First-principles data

We ran r2SCAN+rVV10 on Ba4P2O [Pbca] and found that its mean atomic volume is 31.5 Å³/atom.